{"formula": "Al7P2As5", "sg": "Cm, #8", "case": "neutral As vacancy defect (v_As) (site 4 of 5), simulation box of 42 atoms", "xc": "DFT-r2SCAN", "average outward breathing displacement of the defect's nearest neighbours [Å]": -0.247, "maximum atomic displacement in the host lattice [Å]": 0.493}
{"formula": "SrAl12", "sg": "I4/mmm, #139", "case": "neutral Sr vacancy defect (v_Sr), simulation box of 52 atoms", "xc": "DFT-r2SCAN", "average outward breathing displacement of the defect's nearest neighbours [Å]": -0.046, "maximum atomic displacement in the host lattice [Å]": 0.099}